When adsorbed SiH$_4$ → adsorbed SiH$_3$ + adsorbed H on Co/Si-terminated CoSi(100) bearing 2.6 acac ligands per nm² (1.56 nm² cell, acac: acetylacetonate) is calculated with r2SCAN+rVV10//rev-vdW-DF2 (remark: the same calculation in rev-vdW-DF2 missed its lab check on clean surfaces' barriers; the barrier may be too high, as the path starts above the reactants' lowest state; any barrier to entering the layer is left out; the slab's lower magnetic state isn't used), the apparent activation energy relative to the gas-phase reactant is -0.46 eV.
When the reaction CH3CH2OH* → CH3CHOH* + H* on Ru(0001) precovered with 9.8 CO per nm² (1.02 nm² cell) is calculated with optB88-vdW//rev-vdW-DF2 (remark: the same calculation in rev-vdW-DF2 missed its lab check on clean surfaces' barriers; the barrier may be too high, as the path starts above the reactants' lowest state; any barrier to entering the layer is left out), the apparent activation energy relative to the gas-phase reactant is 0.32 eV.